First-principles data

| formula | system | theory | remark | Eb = [n E_adatom/slab − E_cluster/slab − (n − 1) E_slab]/n [eV] | detachment energy of one atom to an isolated adatom [eV] | formation energy per atom relative to the bulk metal [eV] | reaction energy for dissociation into adsorbed fragments of 2 and 2 atoms [eV] |
|---|---|---|---|---|---|---|---|
| a 4-atom Pt cluster on bare TiN(100) | lowest form found, unreacted with the surface | GGA-PBEsol | the same calculation in r2SCAN+rVV10 missed its lab check; a larger cell may hold a lower, longer shape | 0.95 | 1.33 | 1.14 | 2.26 |